First-principles data

We ran r²SCAN on NaLaZr2O6 (Pmc21) and found that its ρ is 5.45 g/cm3, its E_compound − E_competing phases is -3 meV per atom and its cohesive energy is 6.84 eV/atom.

When Ba4Sb5I2 (I4/mmm, #139) is calculated with optB86b-vdW, the ρ is 5.77 g/cm3 and the N(EF) is 0.607 per eV per atom.

When PbCu2Sn3S8 (R-3m, #166) is calculated with r²SCAN, the ρ is 4.56 g/cm3 and the cohesive energy is 3.64 eV/atom.

We ran r²SCAN on La2Ir3Ge4 (Cmcm, #63) and found that its ρ is 10.77 g/cm3, its E_compound − E_competing phases is 4 meV per atom, its cohesive energy is 5.85 eV/atom and its N(EF) is 0.49 per eV per atom.

When CaCdZn4 (P-6m2, #187) is calculated with r²SCAN, the ρ is 6.22 g/cm3, the E_compound − E_competing phases is 49 meV per atom, the cohesive energy is 1.72 eV/atom and the N(EF) is 0.31 per eV per atom.

We ran r2SCAN+rVV10 on ThRh3Ga2 (P6/mmm, #191) and found that its ρ is 11.09 g/cm3, its E_compound − E_competing phases is 1 meV per atom, its cohesive energy is 5.86 eV/atom and its N(EF) is 0.30 per eV per atom.

When HgUO4 (Cmmm) is calculated with r2SCAN+rVV10, the ρ is 9.21 g/cm3 and the cohesive energy is 5.34 eV/atom.

We ran r2SCAN+rVV10 on Ag3AsS3 (R3c, #161) and found that its ρ is 5.62 g/cm3, its E_compound − E_competing phases is -3 meV per atom and its cohesive energy is 3.27 eV/atom. In the lab, it shows a density of 5.63 g/cm³ (proustite, single crystal).